DFT results

1. Ta2CrSe6 [C2/m, monoclinic]: rVV10 bulk modulus 36 GPa
2. Li2SiSe3 [Cmc21, orthorhombic]: HSE (remark: doubtful) hole effective mass (harmonic mean over directions) 0.534 mₑ